| crystal | case | functional | aluminum-27 nuclear quadrupole coupling eQV_zz/h [MHz] | net unpaired spin inside the atomic Voronoi polyhedron [electrons] |
|---|---|---|---|---|
| AlN (aluminium nitride) | Cr_Al, charge +1, spin 1, about C3v symmetry, nucleus: Al with 4 N at 1.88 to 1.93 Å, 3.11 Å from the atom with the most spin, mean of 3 alike | r2SCAN on HSE06 geometries | 3.50 | 0.006 |
| corundum (aluminum(III) oxide) | Y_Al-C_O complex, charge -1, spin 1/2, about C1 symmetry, nucleus: Al with 5 O at 1.88 to 2.09 Å and 1 C at 1.96 Å, 1.96 Å from the atom with the most spin | DD-PBE0 on HSE06 geometries | -14.2 | 0.006 |